First-principles data

## Cs3RbOCl2 (Immm)
DSH results
theoretical band gap: 3.81 eV

## CaPb2Te3 (Immm)
DD-RSH-CAM results
theoretical band gap: 1.51 eV

## ordered PtS1.25Te0.75 (Pm), +1.5% [100]/[010] shear strain
HSE06+D3(BJ) results
theoretical band gap: 0.00 eV

## Zr2Pt3S5Se5 (P3m1)
rev-vdW-DF2 results
theoretical band gap: 0.00 eV